Crystal  Space group  Case  Functional  Result
ordered Mg0.5Zn0.5O  Pmc21  Ir replacing Mg, ordered alloy  DFT-r2SCAN  net atomic charge of Ir from Bader analysis, defect charge state +3 1.88 e; net atomic charge of Ir from Bader analysis, defect charge state +2 1.58 e; net atomic charge of Ir from Bader analysis, defect charge state +1 1.24 e; net atomic charge of Ir from Bader analysis, defect charge state 0 0.82 e
m-hafnia  -  Ir replacing Hf  DFT-r2SCAN  net atomic charge of Ir from Bader analysis, defect charge state -5 -0.28 e
rhombohedral BTO  -  Ir replacing Ti  DFT-r2SCAN  net atomic charge of Ir from Bader analysis, defect charge state +5 2.53 e; net atomic charge of Ir from Bader analysis, defect charge state +4 2.45 e; net atomic charge of Ir from Bader analysis, defect charge state +3 2.35 e; net atomic charge of Ir from Bader analysis, defect charge state +2 2.22 e; net atomic charge of Ir from Bader analysis, defect charge state +1 2.00 e; net atomic charge of Ir from Bader analysis, defect charge state 0 1.77 e